Calculated properties

## CuPdZnGa in No. 216
r2SCAN results
ΔH$_{f}$: -0.34 eV atom⁻¹

## HfSi2GeS8 in Cmm2
r2SCAN results
ΔH$_{f}$: -0.58 eV atom⁻¹

## CdCo$_{3}$O$_{4}$ in No. 160
PBEsol results
remark: not the ground state
ΔH$_{f}$: -0.68 eV atom⁻¹

## Ti$_{3}$NbAl$_{2}$C$_{2}$ in No. 156
r²SCAN+D3(BJ)-ATM+SOC results
ΔH$_{f}$: -0.79 eV atom⁻¹

## TiVSeTe$_{3}$ in No. 156
LDA results
ΔH$_{f}$: -0.54 eV atom⁻¹

## SnIn$_{2}$S$_{2}$Te$_{2}$ in No. 160
HSE06 results
remark: doubtful: it includes the strain energy of another functional's geometry
ΔH$_{f}$: -0.38 eV atom⁻¹

## ScIn$_{5}$N$_{6}$ in No. 156
PET-MAD-S 1.6 (machine-learned potential) results
ΔH$_{f}$: -0.42 eV atom⁻¹

## MoRu$_{3}$ in No. 194
PET-OMAD-S (machine-learned potential) results
ΔH$_{f}$: -0.07 eV atom⁻¹

## Mg3Sc3Zn2Al in P-62m
MS0 results
ΔH$_{f}$: -0.23 eV atom⁻¹

## ScCu2AlO4 in P-3m1
LDA results
ΔH$_{f}$: -2.42 eV atom⁻¹

## Zn$_{7}$Sb in No. 187
r2SCAN results
ΔH$_{f}$: 0.17 eV atom⁻¹

## Nb$_{6}$RhAu in No. 200
HSE06 results
remark: doubtful: it includes the strain energy of another functional's geometry
ΔH$_{f}$: -0.26 eV atom⁻¹

## TiRhCuPb in No. 216
HSE06 results
ΔH$_{f}$: -0.32 eV atom⁻¹

## ScZrSnN in No. 187
SevenNet-0 (machine-learned potential) results
ΔH$_{f}$: -1.21 eV atom⁻¹

## Mo4MgGeC2 in P-6m2
HSE06 results
remark: doubtful: it includes the strain energy of another functional's geometry
ΔH$_{f}$: -0.03 eV atom⁻¹

## Sr$_{2}$Ga$_{3}$Al$_{5}$ in No. 115
r²SCAN+rVV10 results
ΔH$_{f}$: -0.37 eV atom⁻¹